We ran BEEF-vdW on M'-LuTaO4 (P2/c) (+2% biaxial strain in the (100) plane) (remark: doubtful) and found that its hole mass (harmonic mean over directions) is 1.844 m_e.
We ran r²SCAN+rVV10 on tetragonal C5H12Se4 (I-4) (remark: doubtful) and found that its hole mass (harmonic mean over directions) is 4.130 m_e.